First-principles data

formula & symmetry & method & result \\
\hline
(PBr4)(IBr2) & P-421m & r2SCAN+D4 & D$_{calc}$ 3.49 g/cm3; decomposition energy ΔE$_d$ (compound minus competing phases) -8 meV per atom \\
Zr4CdTl & I41/amd & r2SCAN+rVV10 & D$_{calc}$ 8.47 g/cm3; atomization energy per atom 4.75 eV per atom; electronic DOS g(E$_F$) 0.655 per eV per atom \\
Al$_2$B$_2$BaO$_7$ & #5 & r²SCAN & D$_{calc}$ 2.84 g/cm3; decomposition energy ΔE$_d$ (compound minus competing phases) 52 meV per atom; atomization energy per atom 6.48 eV per atom \\
Li3AgTe2 & Pn-3m & r2SCAN+rVV10 & D$_{calc}$ 4.56 g/cm3; decomposition energy ΔE$_d$ (compound minus competing phases) 18 meV per atom; atomization energy per atom 3.06 eV per atom \\